Simulation summary

crystal	symmetry	theory	result
NbMnNi₆	No. 123	DFT (r2SCAN)	field gradient Vzz (Nb) 0.53 ×10²¹ V/m²; field gradient's asymmetry (Nb) 0.00; quadrupole coupling size (Nb) 4.10 MHz; highest NQR line (Nb) 0.683 MHz; field gradient Vzz (Mn) 0.18 ×10²¹ V/m²; field gradient's asymmetry (Mn) 0.00
InTi4S8	F-43m	DFT (r2SCAN)	field gradient Vzz (In) -0.02 ×10²¹ V/m²; field gradient Vzz (Ti) 1.27 ×10²¹ V/m²; field gradient's asymmetry (Ti) 0.05; quadrupole coupling size (Ti) 7.56 MHz; highest NQR line (Ti) 1.62 MHz
YAgNiF₆	No. 163	r2SCAN+U	field gradient Vzz (Ag) 1.55 ×10²¹ V/m²; field gradient's asymmetry (Ag) 0.00; field gradient Vzz (Y) 8.70 ×10²¹ V/m²; field gradient's asymmetry (Y) 0.00; field gradient Vzz (Ni) 0.21 ×10²¹ V/m²; field gradient's asymmetry (Ni) 0.00
Sr₂GdNbO₆	No. 14	DFT (r2SCAN)	field gradient Vzz (Sr) -4.84 ×10²¹ V/m²; field gradient's asymmetry (Sr) 0.13; quadrupole coupling size (Sr) 35.7 MHz; highest NQR line (Sr) 5.94 MHz; field gradient Vzz (Gd) 3.53 ×10²¹ V/m²; field gradient's asymmetry (Gd) 0.24
BaAu₄Bi	No. 216	DFT (r2SCAN)	field gradient Vzz (Ba) 0.00 ×10²¹ V/m²; field gradient Vzz (Bi) 0.00 ×10²¹ V/m²
FrK2TaTe4	I-42m	r2SCAN+rVV10	field gradient Vzz (Ta) 0.106 ×10²¹ V/m²; field gradient's asymmetry (Ta) 0.00; quadrupole coupling size (Ta) 8.11 MHz; highest NQR line (Ta) 1.74 MHz; field gradient Vzz (Te) 3.06 ×10²¹ V/m²; field gradient's asymmetry (Te) 0.17
BaPdPtAl	No. 160	DFT (r2SCAN)	field gradient Vzz (Ba) -16.6 ×10²¹ V/m²; field gradient's asymmetry (Ba) 0.00; quadrupole coupling size (Ba) 94.5 MHz; highest NQR line (Ba) 47.3 MHz; field gradient Vzz (Pd) 6.98 ×10²¹ V/m²; field gradient's asymmetry (Pd) 0.00
Li₂CaTiO₄	No. 121	DFT (r2SCAN)	field gradient Vzz (O) 1.03 ×10²¹ V/m²; field gradient's asymmetry (O) 0.26; quadrupole coupling size (O) 0.636 MHz; highest NQR line (O) 0.188 MHz
Zr5P2Se4	R-3m	r2SCAN+rVV10	field gradient Vzz (P) 0.04 ×10²¹ V/m²
BaTiOF₄	No. 57	DFT (r2SCAN)	field gradient Vzz (Ba) -3.27 ×10²¹ V/m²; field gradient's asymmetry (Ba) 0.58; quadrupole coupling size (Ba) 18.7 MHz; highest NQR line (Ba) 9.84 MHz; field gradient Vzz (Ti) 1.34 ×10²¹ V/m²; field gradient's asymmetry (Ti) 0.79
Y₄RuAl	No. 15	DFT (r2SCAN)	field gradient Vzz (Ru) -13.9 ×10²¹ V/m²; field gradient's asymmetry (Ru) 0.23; quadrupole coupling size (Ru) 154 MHz; highest NQR line (Ru) 45.9 MHz; field gradient Vzz (Al) 2.33 ×10²¹ V/m²; field gradient's asymmetry (Al) 0.32
ScNi₂B₄	No. 71	DFT (r2SCAN)	field gradient Vzz (Sc) 1.43 ×10²¹ V/m²; field gradient's asymmetry (Sc) 0.14; quadrupole coupling size (Sc) 7.63 MHz; highest NQR line (Sc) 1.63 MHz; field gradient Vzz (Ni) 2.42 ×10²¹ V/m²; field gradient's asymmetry (Ni) 0.03
Zr₂Cu₅Al	No. 55	DFT (r2SCAN)	field gradient Vzz (Zr) -2.12 ×10²¹ V/m²; field gradient's asymmetry (Zr) 0.47; quadrupole coupling size (Zr) 9.03 MHz; highest NQR line (Zr) 2.61 MHz; field gradient Vzz (Al) 2.31 ×10²¹ V/m²; field gradient's asymmetry (Al) 0.29
Cs₂TlI₃	No. 71	r2SCAN+rVV10	field gradient Vzz (Cs) 1.62 ×10²¹ V/m²; field gradient's asymmetry (Cs) 0.14; quadrupole coupling size (Cs) 0.134 MHz; highest NQR line (Cs) 0.029 MHz; field gradient Vzz (Tl) 5.46 ×10²¹ V/m²; field gradient's asymmetry (Tl) 0.60
Cu₇Si₂	No. 164	DFT (r2SCAN)	field gradient Vzz (Si) 0.25 ×10²¹ V/m²; field gradient's asymmetry (Si) 0.00
BaRu₂Ge₂	No. 139	DFT (r2SCAN)	field gradient Vzz (Ba) -16.3 ×10²¹ V/m²; field gradient's asymmetry (Ba) 0.00; quadrupole coupling size (Ba) 92.8 MHz; highest NQR line (Ba) 46.4 MHz; field gradient Vzz (Ru) 7.07 ×10²¹ V/m²; field gradient's asymmetry (Ru) 0.00